RuNiCu2(11-20) in #160, 7.7 Å thick film / HSE03 / theoretical Eg 0.00 eV
MoIr8(100) in #139, 16.3 Å thick film / HSE06 / average DOS within approximately ±0.2 eV of the Fermi level 0.611 states/eV per atom
Li2CrF6 in #136, Zn replacing Li, site fraction 1/8 / r²SCAN+rVV10 / cell spin magnetic moment 9 μB / largest on-site spin moment 2.075 μB
ordered Mg0.5Zn0.5Pd in #71 / r²SCAN / average DOS within approximately ±0.4 eV of the Fermi level 0.237 states/eV per atom / GH 52.33 GPa / VRH-averaged elastic modulus E 138.5 GPa / Poisson's ratio (Hill) 0.323 / longitudinal wave velocity of the polycrystalline aggregate 4.835 km/s / transverse sound velocity vt of the polycrystalline aggregate 2.473 km/s